formula, space group, method, "electrons per atom (filled shells, Cl 3p)", "band centre from the valence band top (filled shells, Cl 3p) [eV]"
Cs2Rb3AgCl6, C2/m, r²SCAN+rVV10, 5.8, -1.59